aqueous Ge(OH)3-OGe(OH)3 + H3PO4 reaction (Ge–O cleavage, GeO2 cluster model), 1 further explicit water, etchant at 1 mol/L, associative path / ωB97M-V/C-PCM//B3LYP-D4 (remark: this method missed its lab check; in ωB97M-V/SMD it lies below a neighboring minimum, so is no barrier from that side) / Gibbs free energy of the second transition state (H transfer) relative to the separated reactants at 25 °C: 7.6 kJ mol⁻¹ / Gibbs free energy change at 25 °C on going from the separated reactants to transition state 4 (breaking of the Ge-O bond): 18.2 kJ mol⁻¹
4H-silicon carbide, Ga(Si)-V(Si), on the hexagonal site of Si and the hexagonal site of Si, net spin 2 μB at charge -1 and 3 μB at charge -2 / HISS (remark: the same atoms are lower as another defect; the spin is unsure; may be a broken-symmetry spin state; the pair isn't bound at some charges; such values missed their lab check) / vertical emission energy for radiative electron capture at charge state -1: 1.22 eV / vertical optical transition energy for electron ionization at q = -2: 1.74 eV / vertical emission energy for radiative hole capture at charge state -2: 1.94 eV / E_abs for hole photoemission to the valence band from q = -1 (vertical): 2.47 eV